Calculated properties

When CuTi2Sb2P (Cm) is calculated with HSE06, the formation energy is -0.4 eV per atom.